Q: What does r2SCAN+rVV10//rev-vdW-DF2 give for the reaction MoH2Cp2* + H* → MoH2(Cp)* + CpH* on Mo(110) precovered with 11.4 H per nm² (1.75 nm² cell) (remark: the same calculation in rev-vdW-DF2 missed its lab check on clean surfaces' barriers; an adsorbed state may be short-lived; the barrier may be far too high, as the path may not begin at the reactant's lowest pose; the barrier may be too low, as DFT didn't follow the whole path; DFT didn't follow the whole path)?
A: The activation barrier from the separately adsorbed reactants is 1.95 eV.

Task: estimate the HSE06 result for Hf-site Y in orthorhombic Hf1 O2 (space group Pca2_1) (net spin 1 μB at charge 0 and 0 μB at charge -1) (remark: the same atoms are lower as another defect; from an extrapolated curve; such values missed their lab check).
Answer: relaxation energy (charge 0, from the geometry of charge -1) 0.98 eV and Huang Rhys factor (charge 0, from the geometry of charge -1) 30

Q: What does scalar-relativistic r2SCAN give for a neutral Sc atom interacting with a neutral I atom in vacuum (lowest electronic state found, the interaction energy over the bare nuclei's repulsion) (remark: not checked against measurements)?
A: The screening function (2 Å apart) is 9.25e-05, the screening function (2.2 Å apart) is -0.000284 and the screening function (2.4 Å apart) is -0.000502.

Task: estimate the ωB97X-D3(BJ) result for gaseous GaCl2Br⁺ (doublet, cation of: bromodichlorogallium).
Answer: Hirshfeld charge on the Ga atom 0.66 e, least positive Hirshfeld charge on one Cl atom -0.01 e, most positive Hirshfeld charge on one Cl atom 0.06 e, Hirshfeld charge on the Br atom 0.29 e, Hirshfeld spin population on the Ga atom 0.01 and lowest Hirshfeld spin population on one Cl atom 0.00

Q: What does LC-ωPBE-D3(BJ)/SMD//B3LYP-D4 give for the aqueous cleavage of the Si-Si bond of Si(OSiH3)3-SiH3 (a cluster model of silicon under its native oxide) by F⁻ (3 further explicit waters, etchant at 1 mol/L, associative path) (remark: this method missed its lab check)?
A: The Gibbs energy of the reactant complex relative to the separated reactants (25 °C) is 49.0 kJ/mol, the Gibbs energy of the first intermediate relative to the separated reactants (adduct, 25 °C) is 38.0 kJ/mol, the Gibbs energy of the second transition state relative to the separated reactants (Si-Si breaks, 25 °C) is 83.3 kJ/mol, the Gibbs energy of the second intermediate relative to the separated reactants (with the bond broken and a new group on the center, 25 °C) is 65.8 kJ/mol, the Gibbs energy of the third transition state relative to the separated reactants (H transfer, 25 °C) is 81.8 kJ/mol and the Gibbs energy of the product complex relative to the separated reactants (25 °C) is -66.2 kJ/mol.

Q: What does GGA-PBEsol give for Zn at the coincidence interface of Cu(111) with Ru(0001) (one solute atom per 0.72 nm², matched at 13:12 surface cells, rotated by 16.1°, Ru strained by -2.7% and -2.7%) (remark: the same calculation in r2SCAN missed its lab check; an idealized interface, with no sites tried inside the Ru; the conductor would break within itself first)?
A: The Rice-Wang change in the work of separation per solute atom (negative if embrittling) (solute on the Cu fracture surface) is -0.12 eV.

Q: What does r²SCAN give for Al (space group Fm-3m) (under a constant hydrostatic tension of 2 GPa, in shear on (111) along [11-2], other stresses relaxed, stress and strain counted from the hydrostatic state) (remark: past the first instability in r2SCAN)?
A: The stiffness of the softest long-wavelength acoustic wave (at 17.5% shear strain) is 7.0 GPa.

Q: What does GGA-PBEsol give for the Sr3Ti2O7 member of the Ruddlesden-Popper homologous series ((001) film at +3% biaxial strain, space group Cmc21, the ideal Ruddlesden-Popper cell's axes a ≤ b, single domain at 0 K and fixed strain) (remark: the same calculation in r2SCAN+rVV10 missed its lab check; the cell is polar, so this may be a frozen ferroelectric's response)?
A: The lowest principal static permittivity is 22.1, the middle principal static permittivity is 41.3 and the highest principal static permittivity is 62.9.

Q: What does HSE06-D3(BJ)//r2SCAN+rVV10 give for the etch step *Zr + *OH + HF(g) → *Zr-F + H2O(g) (HF turning OH into H2O) on monoclinic ZrO2(-111), hydroxylated, with 4.5 bridging OH groups per square nanometre (1.33 nm² cell) (remark: not checked against measurements; no saddle was found; the barrier from the intact adsorbed state is unknown)?
A: The overall barrier (largest rise from any state to a later one, desorption included) is 1.21 eV.

Q: What does LAK on r2SCAN geometries give for a Zn atom (with a share of the trapped electrons; neighbours O at 1.95, 1.97 and 2.02 Å; nearest metal Ga at 2.54 Å; 1.49 Å from the defect) at an O vacancy (charge 0; the missing O was bonded to 1 In, 1 Ga and 2 Zn; nearest metals Ga at 1.5 Å, Zn at 1.5 Å, In at 2.2 Å, Zn at 2.5 Å and Zn at 3.6 Å) in amorphous phase of InGaZnO4 (3 K/ps quench) (remark: such values missed their lab check; a learned potential made the glass; the sign means little, as η is near 1)?
A: The quadrupole coupling C_Q of ⁶⁷Zn is 11.2 MHz and the field-gradient asymmetry η is 0.90.

Task: estimate the PBE0-D3(BJ)/SMD//B3LYP-D4 result for Si–Ge bond cleavage in SiH(GeH3)2-GeH3 (a cluster model of SiGe) by HF2⁻ in aqueous solution (3 further explicit waters, etchant at 1 mol/L, associative path) (remark: this method missed its lab check).
Answer: Gibbs energy of the fourth transition state relative to the separated reactants (2 H transfers, 25 °C) 101.5 kJ/mol and Gibbs energy of the product complex relative to the separated reactants (25 °C) -4.7 kJ/mol

Q: What does a collision-limit estimate on CCSD(T)//PBE0-D3(BJ) give for the gas-phase reaction Ga(NH2)2(NMe2) → Ga(NH2)(NMe2) + NH2 (remark: not checked against measurements)?
A: The log10 of an upper bound on the high-pressure rate constant in s⁻¹ (200 °C) is -23.1, the log10 of an upper bound on the high-pressure rate constant in s⁻¹ (300 °C) is -15.8 and the log10 of an upper bound on the high-pressure rate constant in s⁻¹ (400 °C) is -10.8.

Task: estimate the LDA on r2SCAN+rVV10 geometries result for Al in place of Hf paired with a vacancy of O at the 180° domain wall on (010) in polar orthorhombic (Pca21) HfO2 (with the tetragonal pattern reversed and the polar layers in register, which is locally Pbca, charge +1, defect at (0, 0, 0) and (0.25, -0.25, 0.25) of the non-polar parent's cell, 3-fold O site, one defect per 53 Å² of wall) (remark: not checked against measurements; uncorrected for its images' field, which can attract the wall).
Answer: binding energy to the wall (positive if they attract) -0.002 eV and size of its energy difference between the two domains 0.266 eV

Task: estimate the PBEsol on r2SCAN geometries result for Mn diffusion by exchange with a vacancy in cubic Al1 Ru1 (space group Pm-3m) (on Al's site, paired with a vacancy of Al) (remark: not checked against measurements; activation energies built on it missed their lab check).
Answer: migration barrier (in all three dimensions) 4.16 eV and top of the highest hop in which the guest moves (above the lowest guest-vacancy pair) 4.16 eV

Q: What does ωB97M-V//ωB97X-D3(BJ) give for the reaction PtCl2(CO)2(g) + Si2H6(g) → Pt(SiH3)Cl(CO)2(g) + SiH3Cl(g) (remark: not checked against measurements; a far lower saddle may exist)?
A: The transition-state enthalpy at 298 K (relative to the separated reactants, singlet path, step 2 of 2) is 10.3 kJ/mol.

Task: estimate the r2SCAN + dilute-defect thermodynamics result for Pd on Al's site in Pd2Al3 (space group P-3m1) (site of multiplicity 2 and symmetry 3m.) (remark: not checked against measurements).
Answer: effective (Arrhenius) formation energy at 300 °C (stoichiometric crystal) 2.45 eV, effective (Arrhenius) formation energy at 300 °C (0.2 at.% excess Al) 3.03 eV and effective (Arrhenius) formation energy at 300 °C (0.2 at.% excess Pd) 1.45 eV